r2SCAN+rVV10 run on ethanethiol/W(110) adsorption system with a bare substrate surface, 0.88 intact molecules per nm² (remark: at best metastable, as a reacted form is lower in r2SCAN+rVV10) finished: shortest bond from adsorbate S to surface W = 2.42 Å, largest change in S–H bond distance upon adsorption = 0.021 Å, largest change in S–C bond distance upon adsorption = 0.017 Å